1. YRu₄Al₈ in I4/mmm, tetragonal: PBEsol V/N 15.6 A^3/atom
2. MoV3O8 in C2/m, -1.5% biaxial strain in the (001) plane: PBEsol total magnetic moment per atom 0.25 μB per atom
3. ordered Cd₀.₅Zn₀.₅F₂ in Cmmm, orthorhombic, P = 3 GPa: PBEsol+D3 (remark: without LO-TO splitting) highest-frequency Γ mode without LO–TO splitting 525 cm⁻¹
4. tribarium tungstate (Ba₃WO₆) in R3̄, rhombohedral, +1.6% equibiaxial strain in (0001), other strain components zero: PBE0@PBE computed minimum direct energy gap 5.378 eV
5. Ti₂CN in R3̄m, rhombohedral, (0001) biaxial strain, ε = +2%: PET-OMAD-S (machine-learned potential) V/N 9.8 A^3/atom
6. TaNbNi2Al4 in Cm, at 5 GPa: PBEsol unit-cell parameter a 8.818 Å, unit-cell edge length b 3.732 Å, unit-cell parameter c 7.500 Å, calculated density 7.413 g cm⁻³, average nearest-neighbor distance 2.624 Å, shortest Ta–neighbor distance in the first coordination shell 2.647 Å
7. ordered Cs₀.₇₅Rb₁.₂₅O in Cm, monoclinic, Cm-ordered, unlike-pair fraction 58%: PBEsol ΔEf -1.02 eV atom⁻¹
8. Ti3Mo3Co7 in R3m: r²SCAN unit-cell parameter a 4.702 Å, unit-cell parameter c 25.40 Å, calculated density 8.644 g cm⁻³, average nearest-neighbor distance 2.463 Å